MnFe5 (Amm2) / PET-OMat-S (machine-learned potential) / average volume per atom: 10.2 Å3/atom
ScNiO₃ (Pnma) / PBEsol+DMFT / theoretical band gap: 0.00 eV
Cd₄Ag₄Bi₃Sb (I4mm), at the lattice parameters of Mg₄Ag₄Bi₃Sb / HISS / near-Fermi-level density of states (DOS, window half-width ≈ 0.4 eV): 0.264 states/eV per atom
AgAu₃Al₄O₈ (Imm2) / r2SCAN meta-GGA / electron effective mass m*: 0.60 m0
GeH3Cl (Cmc21) / rev-vdW-DF2 / directional harmonic mean hole mass ⟨1/mh*⟩⁻¹: 1.618 m0
NICl₆ (P4̄2₁m) / r2SCAN+D3(BJ) / average volume per atom: 28.4 Å3/atom
C₈H₂₁NO₄Se (P1̄), at the lattice parameters of C₈H₂₁NO₄S / HISS+SOC / theoretical lowest direct bandgap: 7.048 eV
WO₃ (P4̄2₁m), +1% (110) biaxial strain / r2SCAN meta-GGA (remark: doubtful) / electron effective mass m*: 0.36 m0; vs experiment: unstrained WO3 (P21/c): electron mass = 0.9 m_e (298 K, approximate value)